crystal; space group; system; theory; result
ScIn2; Cmmm; (151) surface; r²SCAN; E_surf 1.0 J/m2
Rb3MnO3; P21/c; -; r²SCAN; "G-modulus 17 GPa; Young's modulus 44 GPa"